H/Cu(110) penetration TS, 1.8 H atoms per nm², between the lowest-energy surface and subsurface (depth ≤ 2.15 Å) sites; rev-vdW-DF2; perpendicular height of hydrogen measured from the outermost atoms of the clean surface: -1.59 Å; nearest-neighbor H–Cu distance: 1.62 Å; H Bader charge: -0.21 e
H in place of one Si atom 1.5 Å below the Si-terminated CoSi2(111) surface, H sits at the side of the vacancy, whose formation is included; rev-vdW-DF2 (remark: metastable, as the impurity lies lower away from the site); perpendicular height of hydrogen measured from the outermost atoms of the clean surface: -1.02 Å; displacement Δr of H from its nominal lattice site: 1.08 Å; nearest-neighbor H–Si distance: 1.72 Å; nearest-neighbor H–Co distance: 1.81 Å; H Bader charge: -0.35 e; largest shift in a host atom's position: 0.16 Å